Calculated properties

We ran LAK with a full core hole on r2SCAN geometries on an O atom (neighbours Ga at 1.84 Å (which has 4 O), Zn at 1.96 Å (4 O), In at 2.15 Å (5 O)) in a-InGaZnO₄ at a low density of 5.53 g/cm³ (defect-free, quenched sample 4, 1 eV broadening, energy scale calibrated to ZnO's measured peak) (remark: not checked against measurements; a learned potential made the glass) and found that its O K-edge XAS peak cross-section (1st of 4 peaks) is 1.05 Mb, its σ_peak (O K-edge, 2nd of 4 peaks) is 0.75 Mb, its σ_peak (O K-edge XAS, peak 3 of 4) is 0.52 Mb and its peak absorption cross section σ_peak at the oxygen K edge (4th peak out of 4) is 0.45 Mb.